Calculated properties

ωB97M-V/SMD//B3LYP-D4 run on first transition state in the aqueous cleavage of the Si-C bond of SiF3-CH2Si(OH)3 (a cluster model of SiC or SiCO) by F⁻, 3 further explicit waters, etchant at 1 mol/L, associative path; at this point: Si-O forms and H transfer finished: Wiberg bond index of the Si–C bond to the leaving group = 0.83, q_IAO(central Si) = 2.01 e, leaving-carbon IAO charge = -1.22 e
r2SCAN+rVV10 run on Hf0.5Zr0.5O2 (polar orthorhombic Pca2₁) doped with Mg on 3.12% of the cation sublattice and charge-balanced by vacancies on 1.56% of O sites, (001)-oriented film at +1% epitaxial strain, biaxial, one Zr16Hf15MgO63 special quasirandom structure, uniform switching in which polar layers become spacers and vice versa (remark: not checked against measurements) finished: polarization reversal barrier = 38.4 meV per formula unit, energy difference between the reversed and initial states at fixed dopant positions = 14.0 meV per formula unit, ferroelectric polarization Ps along c, half of the total reversal 2P_s = 47.1 μC/cm²